compound & symmetry & functional & E_form [eV/atom] & measured \\
\hline
MgCO3 & Pnma & r2SCAN+rVV10 & -2.2 & MgCO3 (R-3c): formation enthalpy -266 kcal/mol (298 K) \\
GaZnHg2AuNi2 & I4mm & r²SCAN & -0.1 & - \\
Mo3TiTe8 & P-3m1 & r2SCAN+D4 & -0.4 & - \\
Zr6TlB10Bi & P3m1 & r2SCAN+rVV10 & -0.9 & - \\